Task: estimate the PBE result for V3Bi3N8 [Pm] (under uniaxial strain of -2.4% in the [100] direction).
Answer: energy relative to the unstrained cell 1.681 meV/atom and uniaxial stress, positive in tension -1.114 GPa

Q: What does PET-OMat-S (machine-learned potential) give for ordered Hf0.5Zr0.5NiAl [Amm2] ((001) in-plane biaxial strain of -1%)?
A: The energy relative to the unstrained cell is 2.140 meV/atom and the mean in-plane stress, positive in tension is -2.241 GPa.

Task: estimate the PET-MAD-S 1.6+D3(BJ) (machine-learned potential) result for SnSi6C7 [R3m] (under uniaxial strain of +1.2% in the [0001] direction).
Answer: energy relative to the unstrained cell 2.294 meV/atom and uniaxial stress, positive in tension 5.548 GPa

Q: What does PET-OMat-S (machine-learned potential) give for ordered In0.5Ga0.5P0.5Sb0.5 [P3m1] ((0001) in-plane biaxial strain of +0.5%)?
A: The energy relative to the unstrained cell is 0.493 meV/atom and the mean in-plane stress, positive in tension is 0.561 GPa.

Task: estimate the PBEsol+D3(BJ) result for AgSrSF [P4/nmm] (-3.6% [001] uniaxial strain, lateral dimensions fixed).
Answer: energy relative to the unstrained cell 7.007 meV/atom and uniaxial stress, positive in tension -3.667 GPa

Task: estimate the PBEsol result for antiperovskite PtCr3N ((111) in-plane biaxial strain of +3.6%) (remark: doubtful).
Answer: energy relative to the unstrained cell 42.50 meV/atom and mean in-plane stress, positive in tension 16.37 GPa

Task: estimate the EAM (force field) result for Ni6PtFe [P4/mmm] (under uniaxial strain of +1% in the [110] direction).
Answer: energy relative to the unstrained cell 0.594 meV/atom and uniaxial stress, positive in tension 1.682 GPa

Task: estimate the MACE-MPA-0 (machine-learned potential) result for B2 RbCl ((110) in-plane biaxial strain of +1.2%).
Answer: energy relative to the unstrained cell 0.783 meV/atom and mean in-plane stress, positive in tension 0.321 GPa

Task: estimate the PBE result for ordered Sn0.5Si0.5O2 [C2] (under uniaxial strain of +2% in the [100] direction).
Answer: energy relative to the unstrained cell 0.529 meV/atom and uniaxial stress, positive in tension 0.704 GPa

Q: What does LDA give for NbP [I4_1md] ((100) in-plane biaxial strain of -0.8%)?
A: The energy relative to the unstrained cell is 2.098 meV/atom and the mean in-plane stress, positive in tension is -2.699 GPa.

Q: What does r2SCAN give for BiCdBaF [P4/nmm] (under uniaxial strain of +1% in the [001] direction)?
A: The energy relative to the unstrained cell is 0.243 meV/atom and the uniaxial stress, positive in tension is 0.286 GPa.

Q: What does r2SCAN give for SiO2 [P6222] (-1% biaxial strain in the (10-10) plane)?
A: The energy relative to the unstrained cell is 2.131 meV/atom and the mean in-plane stress, positive in tension is -2.242 GPa.

Task: estimate the CHGNet 0.3.0 (machine-learned potential) result for Si7C [P-43m] ((001) in-plane biaxial strain of -4.5%).
Answer: energy relative to the unstrained cell 16.50 meV/atom and mean in-plane stress, positive in tension -3.690 GPa

Task: estimate the PET-OMat-S (machine-learned potential) result for Co2BaAsPO8 [R3] (-3% biaxial (0001) strain at constant perpendicular cell length).
Answer: energy relative to the unstrained cell 18.07 meV/atom and mean in-plane stress, positive in tension -7.739 GPa

Q: What does revPBE give for zinc-blende Si0.5Ge0.5 (+1.12% shear, axes [110] and [001])?
A: The energy relative to the unstrained cell is 0.584 meV/atom and the shear stress is 0.748 GPa.

Q: What does vdW-DF-cx give for ordered Mg0.5Cd0.5S0.5Se0.5 [P3m1] ((10-10) in-plane biaxial strain of -2.4%)?
A: The energy relative to the unstrained cell is 6.050 meV/atom and the mean in-plane stress, positive in tension is -1.530 GPa.

Q: What does PBEsol give for ordered Ga0.75Al0.25N [P3m1] (+1.2% shear, axes [0001] and [1-100])?
A: The energy relative to the unstrained cell is 0.468 meV/atom and the shear stress is 1.133 GPa.

Q: What does PET-MAD-S 1.6 (machine-learned potential) give for ordered Ga0.5Al1.5BP3 [Cm] ((100) in-plane biaxial strain of -1.5%)?
A: The energy relative to the unstrained cell is 4.940 meV/atom and the mean in-plane stress, positive in tension is -3.109 GPa.

Task: estimate the r²SCAN+rVV10 result for ordered W0.75Mo0.25O3 [P4] ((001) in-plane biaxial strain of -1%).
Answer: energy relative to the unstrained cell 1.801 meV/atom and mean in-plane stress, positive in tension -2.259 GPa

Q: What does PET-OMat-S (machine-learned potential) give for AlInZn3O6 [R3m] (under uniaxial strain of -3.6% in the [1-100] direction)?
A: The energy relative to the unstrained cell is 7.000 meV/atom and the uniaxial stress, positive in tension is -5.077 GPa.

Q: What does LDA give for Bi2Mg2Sr [P-3m1] (under uniaxial strain of +2.4% in the [11-20] direction)?
A: The energy relative to the unstrained cell is 3.344 meV/atom and the uniaxial stress, positive in tension is 1.463 GPa.

Q: What does PBE give for Hf4CN3 [C2/m] ((001) in-plane biaxial strain of +1.5%) (remark: doubtful)?
A: The energy relative to the unstrained cell is 8.689 meV/atom.

Task: estimate the LDA result for InLiO2 [P4/nmm] ((001) in-plane biaxial strain of -1.5%).
Answer: energy relative to the unstrained cell 3.095 meV/atom and mean in-plane stress, positive in tension -3.028 GPa

Q: What does GFN1-xTB (tight binding) give for BN [Fmm2] (-3.6% biaxial strain in the (010) plane)?
A: The energy relative to the unstrained cell is 90.01 meV/atom and the mean in-plane stress, positive in tension is -47.11 GPa.

Task: estimate the rVV10 result for ScGeSbTe4 [R3m] (+2% biaxial strain in the (0001) plane, other dimensions held).
Answer: energy relative to the unstrained cell 6.750 meV/atom and mean in-plane stress, positive in tension 1.675 GPa

Q: What does PBEsol give for ordered Hf0.5Ti0.5O2 [C2/m] ((001) in-plane biaxial strain of +1.5%)?
A: The energy relative to the unstrained cell is 6.356 meV/atom and the mean in-plane stress, positive in tension is 5.082 GPa.

Q: What does optB88-vdW give for Cu2O [Pn-3m] (+2.4% biaxial strain in the (111) plane, other dimensions held)?
A: The energy relative to the unstrained cell is 10.01 meV/atom and the mean in-plane stress, positive in tension is 4.643 GPa.

Q: What does PET-OMat-S (machine-learned potential) give for MoW2Nb [Pmmm] ((001) in-plane biaxial strain of -0.5%)?
A: The energy relative to the unstrained cell is 1.029 meV/atom and the mean in-plane stress, positive in tension is -2.010 GPa.

Q: What does PET-OMat-S (machine-learned potential) give for HfSiSe [P4/nmm] (+2% biaxial strain in the (001) plane)?
A: The energy relative to the unstrained cell is 6.298 meV/atom and the mean in-plane stress, positive in tension is 3.141 GPa.

Q: What does GFN1-xTB (tight binding) give for ordered Sn0.5Ge0.5 [R-3m] (under uniaxial strain of +2.25% in the [11-20] direction)?
A: The energy relative to the unstrained cell is 2.571 meV/atom and the uniaxial stress, positive in tension is 1.296 GPa.

Q: What does PET-MAD-S 1.6 (machine-learned potential) give for Y2Sr2CP2 [P-6m2] (under uniaxial strain of +1.5% in the [1-100] direction)?
A: The energy relative to the unstrained cell is 1.336 meV/atom and the uniaxial stress, positive in tension is 1.047 GPa.

Task: estimate the PET-MAD-S 1.6 (machine-learned potential) result for ilmenite-type TiZnO3 [R-3] (under uniaxial strain of +1.6% in the [11-20] direction).
Answer: energy relative to the unstrained cell 1.719 meV/atom and uniaxial stress, positive in tension 3.335 GPa